Relaxed structures from a DFT study of interstitial He at the Si core of the 90° Shockley partial in SiC (F-43m)

They can include metastable forms and reference structures, such as a clean host or a free molecule. Learned potentials proposed many of the starting structures, and made any amorphous part.

The defect in the dipole's cell (C288HeSi288), relaxed in r2SCAN:
577
Lattice="15.0888 -15.1411 0.0158 16.9147 15.1411 -0.0209 0 0 12.3218" pbc="T T T"
Si 17.459 -12.286 0.012
C 12.055 -10.416 0.01
Si 13.837 -9.779 0.01
C 8.441 -7.886 0.017
C 13.823 -7.883 0.006
Si 15.608 -7.255 0.006
C 15.644 -5.363 0.005
C 20.927 -5.381 0.005
Si 22.7 -4.785 0.022
Si 6.59 -4.712 0.012
Si 17.432 -4.734 0.003
C 22.753 -2.9 0.023
C 27.845 -2.915 0.007
C 6.495 -2.822 0.007
C 17.538 -2.845 0
Si 2.871 -2.196 0.012
Si 14.031 -2.194 0.001
C 2.615 -0.309 0.033
C 14.295 -0.311 0.001
Si 0.811 0.321 0.005
Si 6.062 0.357 0.021
C 16.28 2.213 -0.003
C 27.268 2.157 0.005
Si 18.081 2.843 -0.006
Si 29.044 2.829 -0.006
Si 12.843 2.921 -0.002
C 18.153 4.733 0
C 23.548 4.68 0.029
C 12.876 4.781 0.005
Si 25.351 5.329 0.005
Si 14.636 5.386 0.002
Si 19.949 5.353 0.004
C 9.34 7.247 -0.003
C 14.639 7.262 0.005
C 19.963 7.25 0.002
Si 11.104 7.855 0.019
Si 16.402 7.891 0
Si 21.751 7.882 0.007
C 11.081 9.717 0.047
C 16.363 9.777 -0.004
C 21.722 9.782 -0.003
Si 12.827 10.357 0.005
Si 18.126 10.409 -0.007
C 18.028 12.298 -0.015
Si 14.47 12.908 -0.017
Si 10.947 0.583 0.142
Si 23.544 2.755 0.065
Si 24.523 -2.323 0.17
C 25.056 -0.499 0.606
Si 8.821 0.543 1.172
C 26.591 -0.493 1.316
C 13.053 -12.936 1.547
C 14.739 -10.406 1.549
C 20.032 -10.368 1.531
Si 16.507 -9.772 1.547
C 11.13 -7.89 1.547
C 16.491 -7.885 1.545
C 21.776 -7.88 1.538
Si 12.929 -7.255 1.547
Si 18.262 -7.251 1.544
C 12.964 -5.353 1.546
C 18.292 -5.369 1.543
C 7.54 -5.311 1.548
Si 20.067 -4.753 1.545
Si 9.358 -4.679 1.516
Si 14.77 -4.729 1.545
C 20.15 -2.869 1.539
C 9.388 -2.775 1.466
C 14.877 -2.836 1.546
Si 11.346 -2.169 1.545
Si 16.696 -2.203 1.538
C 22.172 -0.382 1.489
C 16.937 -0.317 1.525
Si 18.762 0.311 1.498
Si 30.174 0.312 1.511
C 3.261 2.228 1.534
C 13.651 2.224 1.539
C 18.961 2.199 1.528
C 8.444 2.341 1.47
Si 20.795 2.803 1.533
Si 4.984 2.903 1.517
Si 15.428 2.852 1.54
Si 10.2 2.965 1.528
C 15.497 4.739 1.542
C 20.845 4.708 1.543
C 26.244 4.665 1.539
C 10.22 4.809 1.54
Si 6.697 5.404 1.508
Si 11.992 5.389 1.544
Si 17.276 5.369 1.541
C 22.663 7.247 1.55
C 17.29 7.26 1.541
Si 13.748 7.876 1.547
Si 19.07 7.89 1.541
C 13.713 9.752 1.549
C 19.038 9.786 1.536
Si 15.462 10.397 1.536
Si 20.816 10.428 1.536
C 15.37 12.281 1.524
Si 17.108 12.931 1.524
C 16.887 14.821 1.519
Si 14.815 -12.296 1.551
Si 11.132 -9.806 1.552
Si 23.546 -7.291 1.55
Si 7.54 -7.239 1.56
C 23.542 -5.443 1.559
Si 25.291 -4.836 1.625
C 3.818 -2.816 1.557
Si 21.924 -2.272 1.553
Si 26.965 -2.328 1.555
Si 5.599 -2.148 1.573
C 5.337 -0.259 1.615
C 11.752 -0.299 1.581
Si 3.481 0.342 1.564
Si 13.499 0.329 1.556
Si 26.269 2.726 1.552
Si 22.652 5.325 1.568
C 11.989 7.249 1.556
C 25.263 -2.994 1.715
C 24.384 2.107 1.657
Si 23.92 0.232 1.869
C 9.095 -0.277 2.888
Si 8.596 -2.111 3.021
C 29.278 -0.336 3.011
Si 21.341 0.269 3.018
Si 27.402 0.265 2.963
Si 7.575 2.955 3.019
C 7.578 4.808 3.045
C 15.716 -12.927 3.089
Si 17.465 -12.287 3.093
C 12.051 -10.423 3.089
C 17.396 -10.403 3.087
Si 13.835 -9.783 3.088
Si 19.15 -9.761 3.081
C 8.441 -7.888 3.097
C 13.824 -7.888 3.086
C 19.132 -7.888 3.083
Si 15.608 -7.257 3.085
Si 20.895 -7.273 3.08
Si 10.237 -7.237 3.086
C 15.645 -5.366 3.083
C 20.903 -5.416 3.084
C 10.257 -5.313 3.075
Si 22.669 -4.845 3.092
Si 12.079 -4.711 3.089
Si 17.431 -4.735 3.082
Si 6.648 -4.642 3.094
C 22.676 -3.019 3.089
C 27.848 -2.902 3.102
C 12.169 -2.81 3.104
C 17.535 -2.848 3.079
C 6.639 -2.673 3.093
Si 2.863 -2.199 3.091
Si 14.028 -2.19 3.091
Si 19.326 -2.223 3.076
C 2.623 -0.308 3.088
C 14.296 -0.306 3.11
C 19.547 -0.335 3.055
Si 0.823 0.323 3.071
Si 10.864 0.348 3.087
Si 16.105 0.325 3.084
C 11.015 2.241 3.056
C 16.287 2.213 3.078
C 21.659 2.156 3.096
C 27.244 2.163 3.065
C 5.822 2.351 3.07
Si 18.088 2.841 3.073
Si 29.033 2.818 3.061
Si 12.791 2.857 3.074
C 12.847 4.738 3.082
C 18.159 4.735 3.078
C 23.545 4.68 3.129
Si 25.352 5.326 3.087
Si 9.341 5.406 3.075
Si 14.619 5.364 3.081
Si 19.956 5.357 3.082
C 14.628 7.246 3.085
C 9.337 7.258 3.083
C 19.975 7.263 3.08
Si 11.107 7.85 3.102
Si 16.395 7.883 3.081
Si 21.77 7.903 3.085
C 11.09 9.702 3.129
C 16.358 9.77 3.077
C 21.759 9.827 3.076
Si 12.826 10.36 3.094
Si 18.122 10.406 3.074
C 18.023 12.295 3.065
Si 14.464 12.917 3.056
Si 6.015 0.5 3.217
Si 23.533 2.756 3.186
Si 24.357 -2.347 3.267
C 23.844 -0.513 3.732
Si 8.109 0.509 4.249
C 22.305 -0.502 4.404
C 26.734 -0.38 4.548
C 8.438 2.321 4.549
C 13.039 -12.939 4.623
Si 14.809 -12.301 4.628
C 14.735 -10.411 4.629
C 20.03 -10.364 4.631
Si 11.15 -9.784 4.63
Si 16.504 -9.775 4.627
C 11.141 -7.877 4.624
C 16.489 -7.888 4.626
C 21.777 -7.878 4.622
Si 12.936 -7.251 4.626
Si 18.259 -7.256 4.623
Si 23.546 -7.281 4.638
Si 7.543 -7.234 4.637
C 12.972 -5.355 4.623
C 18.287 -5.376 4.623
C 23.543 -5.427 4.645
C 7.548 -5.303 4.633
Si 20.06 -4.767 4.623
Si 9.364 -4.665 4.623
Si 14.776 -4.73 4.623
C 20.136 -2.893 4.62
C 3.804 -2.833 4.625
C 14.887 -2.841 4.623
C 9.401 -2.735 4.62
Si 21.907 -2.328 4.611
Si 26.959 -2.272 4.632
Si 16.7 -2.204 4.62
Si 5.572 -2.147 4.63
C 16.94 -0.318 4.619
Si 3.419 0.334 4.648
Si 13.436 0.341 4.646
Si 18.743 0.315 4.602
Si 30.153 0.309 4.571
C 3.254 2.228 4.623
C 13.636 2.223 4.619
C 18.949 2.205 4.616
Si 15.423 2.848 4.616
Si 20.776 2.819 4.621
Si 26.34 2.806 4.638
Si 4.979 2.909 4.622
Si 10.194 2.903 4.597
C 15.493 4.736 4.621
C 20.84 4.72 4.627
C 26.28 4.71 4.622
C 10.215 4.769 4.608
Si 22.647 5.34 4.649
Si 6.698 5.403 4.596
Si 11.983 5.372 4.625
Si 17.274 5.365 4.619
C 11.986 7.237 4.638
C 17.288 7.256 4.62
C 22.664 7.258 4.63
Si 13.747 7.868 4.627
Si 19.069 7.886 4.62
C 13.715 9.742 4.627
C 19.035 9.779 4.614
Si 15.461 10.397 4.616
Si 20.813 10.421 4.614
C 15.368 12.286 4.602
Si 17.108 12.931 4.603
C 16.889 14.824 4.585
Si 25.3 -4.825 4.684
C 25.277 -2.973 4.74
Si 11.293 -2.153 4.653
C 5.163 -0.284 4.683
C 11.575 -0.268 4.692
C 24.558 2.141 4.741
Si 24.988 0.259 4.954
C 7.827 -0.284 5.962
Si 21.514 0.26 6.048
Si 8.319 -2.139 6.093
C 19.635 -0.338 6.101
C 29.361 -0.339 6.126
Si 27.567 0.263 6.082
C 21.691 2.158 6.137
C 5.875 2.255 6.146
Si 7.589 2.933 6.103
C 7.579 4.79 6.129
Si 9.344 5.388 6.147
C 18.029 12.298 6.146
Si 14.47 12.908 6.144
C 15.709 -12.927 6.171
Si 17.459 -12.286 6.173
C 12.055 -10.417 6.171
C 17.395 -10.398 6.169
Si 13.837 -9.78 6.171
Si 19.148 -9.744 6.164
C 8.443 -7.882 6.178
C 13.824 -7.885 6.167
C 19.137 -7.87 6.164
Si 15.609 -7.255 6.167
Si 20.906 -7.254 6.162
Si 10.242 -7.242 6.164
C 15.645 -5.364 6.165
C 20.927 -5.381 6.167
C 10.272 -5.33 6.151
Si 22.699 -4.785 6.183
Si 6.6 -4.695 6.172
Si 12.09 -4.716 6.162
Si 17.433 -4.734 6.163
C 22.753 -2.9 6.184
C 27.844 -2.916 6.168
C 6.524 -2.804 6.167
C 12.195 -2.823 6.16
C 17.54 -2.845 6.161
Si 2.872 -2.196 6.173
Si 14.035 -2.196 6.162
Si 19.338 -2.221 6.152
C 2.615 -0.309 6.194
C 14.295 -0.313 6.162
Si 0.811 0.321 6.166
Si 16.094 0.324 6.151
Si 6.052 0.36 6.179
C 16.279 2.212 6.158
C 27.269 2.157 6.166
C 11.071 2.348 6.152
Si 18.08 2.843 6.155
Si 23.545 2.756 6.226
Si 29.045 2.828 6.155
Si 12.824 2.9 6.159
C 18.153 4.734 6.161
C 23.549 4.682 6.19
C 12.867 4.766 6.165
Si 25.352 5.33 6.166
Si 14.629 5.379 6.163
Si 19.95 5.355 6.165
C 9.339 7.243 6.157
C 14.635 7.256 6.166
C 19.966 7.253 6.163
Si 11.103 7.853 6.18
Si 16.4 7.888 6.16
Si 21.755 7.887 6.168
C 11.08 9.716 6.208
C 16.362 9.775 6.157
C 21.73 9.789 6.157
Si 12.826 10.356 6.166
Si 18.126 10.409 6.154
Si 24.523 -2.323 6.331
Si 10.914 0.502 6.297
C 25.056 -0.499 6.767
Si 8.816 0.503 7.33
C 26.59 -0.493 7.477
C 9.41 -2.734 7.607
C 22.172 -0.381 7.65
C 8.45 2.318 7.629
C 13.053 -12.936 7.708
Si 14.815 -12.296 7.712
C 14.739 -10.407 7.71
C 20.032 -10.368 7.692
Si 11.132 -9.806 7.712
Si 16.507 -9.772 7.709
C 11.131 -7.889 7.707
C 16.491 -7.885 7.707
C 21.776 -7.882 7.699
Si 12.93 -7.256 7.708
Si 18.262 -7.251 7.705
Si 23.545 -7.292 7.71
Si 7.545 -7.232 7.72
C 12.967 -5.354 7.707
C 18.292 -5.369 7.704
C 23.541 -5.444 7.719
C 7.549 -5.298 7.709
Si 20.067 -4.753 7.706
Si 9.367 -4.663 7.669
Si 14.773 -4.73 7.706
C 20.15 -2.869 7.7
C 3.822 -2.814 7.716
C 14.882 -2.836 7.706
Si 21.924 -2.272 7.714
Si 26.965 -2.329 7.716
Si 16.699 -2.204 7.699
Si 5.608 -2.146 7.729
Si 11.338 -2.149 7.682
C 11.758 -0.297 7.747
C 16.939 -0.317 7.685
Si 3.482 0.342 7.726
Si 13.502 0.33 7.717
Si 18.763 0.311 7.658
Si 30.174 0.311 7.673
C 3.262 2.228 7.696
C 13.648 2.222 7.7
C 18.962 2.2 7.688
Si 26.27 2.727 7.713
Si 20.796 2.805 7.694
Si 4.984 2.902 7.679
Si 10.2 2.95 7.684
Si 15.426 2.851 7.7
C 15.496 4.738 7.702
C 20.847 4.71 7.703
C 26.244 4.665 7.7
C 10.219 4.798 7.698
Si 22.654 5.328 7.728
Si 6.697 5.401 7.669
Si 11.989 5.383 7.705
Si 17.275 5.369 7.701
C 11.988 7.245 7.717
C 17.29 7.26 7.702
C 22.667 7.252 7.71
Si 13.747 7.874 7.708
Si 19.07 7.891 7.701
C 13.713 9.751 7.709
C 19.039 9.787 7.697
Si 15.461 10.396 7.697
Si 20.819 10.43 7.696
C 15.369 12.281 7.685
Si 17.108 12.93 7.684
C 16.887 14.821 7.68
Si 25.291 -4.837 7.786
C 5.338 -0.258 7.776
C 24.384 2.107 7.817
C 25.263 -2.994 7.875
Si 23.92 0.232 8.03
C 9.098 -0.281 9.058
Si 27.402 0.265 9.124
C 12.051 -10.423 9.25
C 17.396 -10.403 9.248
Si 13.835 -9.783 9.249
Si 19.15 -9.761 9.243
C 13.824 -7.888 9.247
C 19.132 -7.889 9.244
Si 15.608 -7.257 9.246
Si 20.895 -7.274 9.241
Si 10.237 -7.235 9.243
C 15.645 -5.366 9.245
C 20.903 -5.416 9.245
C 10.258 -5.31 9.229
Si 12.081 -4.709 9.245
Si 17.431 -4.735 9.244
C 22.676 -3.019 9.25
C 12.173 -2.808 9.245
C 17.535 -2.847 9.241
Si 2.864 -2.199 9.249
Si 14.031 -2.188 9.247
Si 19.326 -2.223 9.238
Si 8.599 -2.112 9.182
C 19.547 -0.335 9.216
C 29.278 -0.336 9.172
Si 0.824 0.323 9.232
Si 16.108 0.325 9.244
Si 21.341 0.269 9.179
C 11.016 2.245 9.219
C 16.288 2.213 9.237
C 27.244 2.163 9.226
C 5.825 2.349 9.231
Si 18.088 2.842 9.233
Si 29.033 2.818 9.222
Si 7.581 2.945 9.179
Si 12.792 2.859 9.236
C 12.847 4.739 9.244
C 18.16 4.736 9.238
C 7.581 4.801 9.204
Si 25.352 5.326 9.247
Si 9.342 5.404 9.232
Si 14.62 5.365 9.242
Si 19.957 5.358 9.243
C 14.629 7.247 9.246
C 9.337 7.256 9.242
C 19.976 7.264 9.241
Si 16.396 7.883 9.241
Si 21.77 7.903 9.246
C 16.358 9.771 9.237
C 21.759 9.827 9.236
Si 18.122 10.406 9.234
C 18.023 12.295 9.225
Si 14.464 12.917 9.217
C 15.716 -12.927 9.251
Si 17.466 -12.287 9.254
C 8.442 -7.887 9.257
Si 22.669 -4.845 9.252
Si 6.649 -4.641 9.255
C 27.848 -2.902 9.263
C 6.641 -2.673 9.253
C 2.625 -0.308 9.25
C 14.302 -0.305 9.269
Si 10.871 0.354 9.252
C 21.659 2.157 9.257
Si 23.533 2.757 9.346
C 23.546 4.68 9.289
Si 11.107 7.85 9.262
C 11.09 9.701 9.29
Si 12.826 10.359 9.255
Si 24.357 -2.347 9.428
Si 6.019 0.498 9.38
C 23.844 -0.513 9.892
Si 8.113 0.504 10.418
C 22.305 -0.502 10.565
C 26.734 -0.38 10.709
Si 30.153 0.309 10.732
C 8.443 2.319 10.717
C 16.889 14.824 10.746
C 13.039 -12.939 10.784
Si 14.809 -12.301 10.789
C 14.735 -10.41 10.79
C 20.03 -10.365 10.792
Si 11.15 -9.783 10.79
Si 16.504 -9.775 10.789
C 11.14 -7.876 10.784
C 16.488 -7.888 10.787
C 21.777 -7.879 10.781
Si 18.259 -7.255 10.784
Si 23.546 -7.281 10.798
Si 7.54 -7.238 10.798
Si 12.934 -7.25 10.786
C 12.97 -5.353 10.782
C 18.287 -5.376 10.785
C 23.544 -5.427 10.805
C 7.542 -5.311 10.794
Si 20.06 -4.767 10.783
Si 25.3 -4.825 10.844
Si 9.359 -4.676 10.778
Si 14.774 -4.729 10.784
C 20.135 -2.893 10.781
C 3.8 -2.834 10.783
C 9.387 -2.766 10.768
C 14.885 -2.84 10.784
Si 21.907 -2.328 10.772
Si 26.959 -2.272 10.793
Si 11.313 -2.16 10.785
Si 16.699 -2.204 10.781
Si 5.565 -2.15 10.786
C 5.168 -0.285 10.848
C 16.94 -0.318 10.781
Si 3.422 0.334 10.81
Si 13.442 0.347 10.803
Si 18.743 0.315 10.763
C 3.255 2.228 10.784
C 13.643 2.23 10.78
C 18.95 2.205 10.777
Si 20.776 2.819 10.781
Si 26.34 2.806 10.798
Si 4.98 2.908 10.782
Si 10.197 2.915 10.755
Si 15.428 2.851 10.776
C 15.496 4.738 10.781
C 20.839 4.719 10.788
C 26.279 4.71 10.783
C 10.215 4.778 10.767
Si 22.646 5.338 10.81
Si 6.699 5.402 10.754
Si 11.986 5.377 10.786
Si 17.276 5.366 10.779
C 11.987 7.241 10.798
C 17.289 7.256 10.78
C 22.661 7.255 10.791
Si 13.748 7.87 10.788
Si 19.068 7.886 10.781
C 13.716 9.744 10.788
C 19.034 9.779 10.774
Si 15.461 10.398 10.776
Si 20.811 10.419 10.774
C 15.368 12.287 10.763
Si 17.109 12.932 10.763
C 25.278 -2.973 10.9
C 11.591 -0.246 10.854
C 24.558 2.141 10.902
Si 24.988 0.259 11.115
C 7.841 -0.298 12.134
Si 21.514 0.259 12.209
Si 27.567 0.263 12.243
C 15.709 -12.927 12.332
C 17.395 -10.398 12.33
Si 19.148 -9.744 12.324
C 19.137 -7.87 12.324
Si 20.906 -7.254 12.322
Si 10.24 -7.244 12.326
C 10.267 -5.335 12.312
Si 12.084 -4.717 12.322
C 12.188 -2.822 12.319
Si 8.27 -2.184 12.258
Si 19.337 -2.221 12.313
He 10.071 -1.214 12.287
C 19.634 -0.338 12.263
C 29.361 -0.339 12.287
Si 16.094 0.324 12.312
C 21.69 2.157 12.298
C 5.877 2.254 12.307
C 11.09 2.4 12.314
Si 7.587 2.941 12.263
C 7.579 4.795 12.288
Si 9.344 5.394 12.308
